Zn3STe2 [P1] by DFT (PBEsol) (remark: doubtful: the result may have an error that comes from the set-up or the analysis) -> average distance from the Zn site to its first coordination shell 2.532 Å
Pt6MnTa [P4/mmm] by rVV10 -> calculated Eg 0.00 eV
MoHfN2 [P-6m2], under an applied pressure of 12 GPa by LAK -> calculated Eg 0.00 eV
TaNi7 [Fm-3m], -3% uniaxial strain along [110] by DFT (PBEsol) -> mass per unit volume 11.13 g/cm3, mean NN distance 2.434 Å, shortest Ni–X distance (X in the first shell) 2.434 Å, longest Ni–X distance (X = first-shell neighbor) 2.515 Å, ⟨ε⊥⟩ 0.909 %
CsCl-type CoSi [Pm-3m], +1.6% uniaxial strain along [001], other dimensions held by WC -> magnetization M 0.26 μB/atom
C5FeSe5 [C2/c] by r2SCAN+rVV10 -> lattice parameter along the a axis 13.58 Å, b 7.676 Å, c 11.34 Å, mass per unit volume 3.136 g/cm3, mean NN distance 1.692 Å, β (conventional cell) 113.7 degrees
Zn2Hg2MgTe5 [C222] by hybrid DFT (HSE06) -> calculated Eg 1.14 eV
SnCaC2O6 [R-3], (0001) plane strained biaxially by +3% by QSGW -> calculated minimum direct energy gap 6.954 eV
Sn2GeZnS4 [Pm] by GAM (remark: doubtful: it includes the strain energy of another functional's geometry) -> E_f -0.31 eV atom⁻¹
LiMgBN2 [I-4m2] by DFT-LDA -> me* 0.47 m_e
PdAg6 [R-3] by GFN1-xTB (tight binding) (remark: without LO-TO splitting) -> top zone-centre optical mode 158 cm-1
Pd2Ti2ZrHf [I4/mmm], I4/mmm configuration, 100% heteroatomic pairs by DFT (r2SCAN) -> lattice parameter along the a axis 4.504 Å, c 21.07 Å, mass per unit volume 8.986 g/cm3, mean NN distance 2.814 Å